Calculated properties

HSE06+BSE predicts that BSe [Fmm2] has a median optical transition energy of 5.872 eV.
r2SCAN meta-GGA gives cubic Nb4Mn4Ni4Zn3Ga [P-43m, cubic] an incompressibility of 202 GPa.
r2SCAN meta-GGA gives Fe2PdPtTe8 [C2/m] (remark: doubtful: the run may have ended in a false, metastable or unconverged electronic or spin state) a total magnetic moment per atom of 0.22 μ_B/atom.
DFT (PBEsol) predicts that Cd3SnZnTe5 [R3m] has a V/N of 26.7 Å³ per atom.
r2SCAN+D3(BJ) predicts that C16H6S6 [C2/c] (at 0.5 GPa) has a longest H bond length in the first coordination shell of 1.081 angstrom and a relative change in volume ΔV/V0 of -3.318 %.
PET-OMat-S (machine-learned potential) gives monoclinic Sr-Ni-Cu-Au compound SrNiCuAu [Pm, monoclinic] (biaxial ε∥ = +1%, (100) plane) a V/N of 21.5 Å³ per atom.
HSE06 hybrid DFT gives hexagonal Ba-Mg-In-Ga compound Ba3Mg3In2Ga [P-62m, hexagonal] a computed bandgap of 0.00 eV.
DFT (PBEsol) predicts that LaGdNi4Ga2 [P-6m2] has an electronic density of states near the Fermi level (within about 0.2 eV) of 0.641 states/eV per atom, a degree of spin polarisation around EF of 0.58 % and a max. atomic spin moment ms of 6.944 μ_B.